DFT results

Q: What does PET-MAD-S 1.6+D3(BJ) (machine-learned potential) give for C₁₀H₂₄P₂O₄ [C2/m, No. 12] (ε_[001] = +2%, uniaxial)?
A: The volume per atom is 9.3 Å³/atom.

Q: What does optB88-vdW give for Ge₃TaTiV [Imm2, No. 44] (15 GPa)?
A: The volume per atom is 15.8 Å³/atom.

Task: estimate the LDA result for B2 VRu [Pm-3m] (started as CsCl type).
Answer: N(E) within ~0.2 eV of E_F 1.568 states/eV per atom, mean Fermi speed 3.183 10⁵ m/s, Voigt–Reuss–Hill shear modulus 81.95 GPa, VRH-averaged elastic modulus E 224.5 GPa, elastic stiffness c11 358.2 GPa and elastic stiffness c12 251.4 GPa

Task: estimate the PBE+U result for Fe₂O₁₃Sr₂Ti₄ [C2/m, No. 12].
Answer: ΔE_f -3.08 eV/atom

Q: What does WC give for Cr₂Ga [I4/mcm, No. 140]?
A: The ΔE_f is 0.23 eV/atom.

Task: estimate the r²SCAN+D3(BJ)+SOC result for a two-dimensional crystal of AsO₆SbU (remark: doubtful).
Answer: E_vac − E_VBM 6.51 eV

Task: estimate the r2SCAN result for Ba2Fe2OSe2F2 [I4/mmm].
Answer: net spin moment 0.89 μB per atom

Q: What does PET-OMat-S (machine-learned potential) give for Co₆CuPd [Pmm2, No. 25]?
A: The lowest optical-branch frequency at the BZ center (negative for an imaginary mode) is 79.73 1/cm.